DFT results

With phonons alone in r²SCAN, at 300 K, we obtain for Hf₂TiB₄N (space group R3̄m, #166) an electron mean free path λ at 300 K (r2SCAN) of 13.9 nm.
Calculations on half-Heusler MgCuSb with phonons alone in r²SCAN, at 300 K yield an electron mean free path λ at 300 K (r2SCAN) of 27.4 nm.
With phonons alone in r²SCAN, at 300 K, we obtain for K₂Na₂Ta₃WO₁₂ (space group R3m, #160) an electron mean free path λ at 300 K (r2SCAN) of 7.6 nm.
With phonons alone in r²SCAN, at 300 K, we obtain for Ni₂Be₃Si (space group R3̄m, #166) an electron mean free path λ at 300 K (r2SCAN) of 10.5 nm.
With phonons alone in r²SCAN, at 300 K, we obtain for ZrN (space group P6₃/mmc, #194) an electron mean free path λ at 300 K (r2SCAN) of 8.2 nm.
With phonons alone in r²SCAN, at 300 K, we obtain for Dy₃Ga₂Sn₃ (space group P6̄2m, #189) an electron mean free path λ at 300 K (r2SCAN) of 9.3 nm.
With phonons alone in r²SCAN, at 300 K, we obtain for In₇SnO₁₂ (space group R3̄, #148) an electron mean free path λ at 300 K (r2SCAN) of 48.7 nm.
Calculations on Hf8C3N2 (space group C2/m) with phonons alone in r²SCAN, at 300 K yield an electron mean free path λ at 300 K (r2SCAN) of 5.7 nm.
Calculations on CoNi₃Be₄ (space group Im3̄m, #229) with phonons alone in r²SCAN, at 300 K yield an electron mean free path λ at 300 K (r2SCAN) of 43.9 nm.
Calculations on NdCoC₂ (space group Amm2, #38) with phonons alone in r²SCAN, at 300 K yield an electron mean free path λ at 300 K (r2SCAN) of 5.3 nm.
Calculations on Ca (space group I4/mmm, #139) with phonons alone in r²SCAN, at 300 K yield an electron mean free path λ at 300 K (r2SCAN) of 15.7 nm.
Calculations on NiAlSi (space group F4̄3m, #216) with phonons alone in r²SCAN, at 300 K yield an electron mean free path λ at 300 K (r2SCAN) of 14.2 nm.
Calculations on Ti₄SnC₃ (space group P6₃/mmc, #194) with phonons alone in r²SCAN, at 300 K yield an electron mean free path λ at 300 K (r2SCAN) of 9.9 nm.
With phonons alone in r²SCAN, at 300 K, we obtain for NaSrCu2Sb2 (space group P-3m1) an electron mean free path λ at 300 K (r2SCAN) of 20.9 nm.
With phonons alone in r²SCAN, at 300 K, we obtain for Sc₂TiN₂ (space group P3̄m1, #164) an electron mean free path λ at 300 K (r2SCAN) of 9.5 nm.
With phonons alone in r²SCAN, at 300 K, we obtain for V₃MoN₄ (space group P6̄m2, #187) an electron mean free path λ at 300 K (r2SCAN) of 16.7 nm.
Calculations on HfN (space group P63/mmc) with phonons alone in r²SCAN, at 300 K yield an electron mean free path λ at 300 K (r2SCAN) of 15.6 nm.
Calculations on Ni3CuSi4 (space group Pm) with phonons alone in r²SCAN, at 300 K yield an electron mean free path λ at 300 K (r2SCAN) of 10.5 nm.
With phonons alone in r²SCAN, at 300 K, we obtain for Li₄Si₂H (space group C2/m, #12) an electron mean free path λ at 300 K (r2SCAN) of 22.0 nm.
With phonons alone in r²SCAN, at 300 K, we obtain for Zr₂NbBeB₅ (space group P3m1, #156) an electron mean free path λ at 300 K (r2SCAN) of 30.2 nm.
Calculations on Zr₈B₁₂SeS (space group P6̄m2, #187) with phonons alone in r²SCAN, at 300 K yield an electron mean free path λ at 300 K (r2SCAN) of 30.6 nm.
Calculations on Ti₄Ag₉C₃ (space group P3̄m1, #164) with phonons alone in r²SCAN, at 300 K yield an electron mean free path λ at 300 K (r2SCAN) of 18.6 nm.
With phonons alone in r²SCAN, at 300 K, we obtain for Ni₄Be₄P (space group R3m, #160) an electron mean free path λ at 300 K (r2SCAN) of 11.2 nm.
With phonons alone in r²SCAN, at 300 K, we obtain for Sc₂NS (space group P6₃/mmc, #194) an electron mean free path λ at 300 K (r2SCAN) of 5.9 nm.
With phonons alone in r²SCAN, at 300 K, we obtain for Sr₂PtCuSb₂ (space group P6̄m2, #187) an electron mean free path λ at 300 K (r2SCAN) of 9.0 nm.
Calculations on Heusler ScNi₂Sn (space group Fm3̄m, #225) with phonons alone in r²SCAN, at 300 K yield an electron mean free path λ at 300 K (r2SCAN) of 3.7 nm.